crystal, symmetry, system, method, remark, result
InP (indium monophosphide), -, "point defect Vac_In, charge -1, spin 1, about C2v symmetry, nucleus: P with 4 In at 2.56 to 2.57 Å, 4.08 Å from the atom with the most spin, mean of 2 alike", DD-PBE0 on HSE06 geometries, "a lower, rearranged state exists; the ground state is unsure", Voronoi spin population of the atom 0.043 electrons
amorphous Si3N4 with 4.3 F and 4.3 NH per nm², -, "reaction Mo(CO)6 → Mo(CO)5* + CO, 1.16 nm² cell", rev-vdW-DF2//r²SCAN+rVV10, not checked against measurements; its edge-sharing tetrahedra may be unusually reactive; one patch of a glass that a learned potential made; the slab has a lower form, "reaction energy with the products still adsorbed, referenced to the separated reactants 0.25 eV; E(separated products) − E(separated reactants) 0.48 eV; desorption energy of the gaseous by-product 0.23 eV"
the reaction Mo((CH3)3CN)2(N(CH3)2)2* → Mo((CH3)3CN)(N(CH3)2)2* + (CH3)3CN* on Mo(110) precovered with 2.3 (CH3)3CN per nm², -, 1.75 nm² cell, harmonic transition-state theory on RPBE//rev-vdW-DF2, "may be too fast, as any rise to the separated fragments isn't counted; the reactant is unbound in this method, so this means little", log10 of the forward rate constant in s⁻¹ at 200 °C 2.2; log10 of the forward rate constant in s⁻¹ at 300 °C 4.0; log10 of the forward rate constant in s⁻¹ at 400 °C 5.3
amorphous InGaZnO4 of low density (5.24 g/cm³), -, "O atom (bonded to 1 In and 2 Ga at 1.84 to 2.09 Å), defect-free, quenched sample 4", HSE06 on r²SCAN geometries, such values missed their lab check; a learned potential made the glass, ¹⁷O quadrupolar coupling constant C_Q 5.46 MHz
"SiH3(NMe2) adsorbed on bare α-quartz SiO2(0001), closed by siloxane bridges", -, "coverage 0.70 per nm², intact", r²SCAN+rVV10, -, "E_def,surf 0.02 eV; E_def(adsorbate) 0.01 eV; interaction energy between the deformed adsorbate and the deformed surface -0.46 eV; non-local van der Waals contribution to the adsorption energy -0.28 eV"
a free-standing (011) film of 8 cation layers cut from polar orthorhombic (Pca21) HfO2, -, "polar axis c, with 1 × (NH2⁻ added on the positive face and H⁺ added on the negative face) per 37 Å² cell", r²SCAN+rVV10, not checked against measurements, tensile (+) or compressive (−) surface stress along the cell's 5.22 Å axis -0.29 N/m; surface stress in the in-plane direction orthogonal to the 5.22 Å edge of the surface cell (positive values tensile) 4.16 N/m; shear surface stress abs(f12) (axis 1 along the 5.22 Å lattice vector) 0.08 N/m
β-gallium sesquioxide, "C2/m, No. 12", "point defect Sb_Ga, charge 0, on the Ga site with 6 O at 1.94 to 2.07 Å, atom: O with 2 Ga at 1.82 Å and 1 Sb at 2.15 Å, 2.1 Å from the defect", r²SCAN ΔSCF, such values missed their lab check, ΔEB(O 1s) relative to the same site in the perfect lattice -0.55 eV; ΔEB(O 1s) relative to the perfect-crystal O site average -0.43 eV; initial-state contribution to the O 1s core-level shift relative to the same site in the perfect crystal -0.24 eV; screening contribution to the O 1s binding-energy shift with respect to the corresponding site in the pristine crystal -0.31 eV
bulk crystalline ZnCl2, Pna21, etch reaction ZnCl2(s) + 2 CH4(g) → Zn(CH3)2(g) + 2 HCl(g), rev-vdW-DF2//r²SCAN+rVV10, only r2SCAN+rVV10 has a lab check's verdict, "overall reaction energy, normalized per atom removed 4.20 eV"